First-principles data

r2SCAN meta-GGA gives Hg3RuF6 in P-31m a number of 5d electrons per mercury atom in filled states of 10, an E_F-referenced center of mass of the occupied Hg 5d partial DOS of -6.85 eV, a number of 4d electrons per ruthenium atom in filled states of 5.3, an E_F-referenced center of mass of the occupied Ru 4d partial DOS of -5.79 eV, a number of 2p electrons per fluorine atom in filled states of 5.5 and an E_F-referenced center of mass of the occupied F 2p partial DOS of -4.89 eV.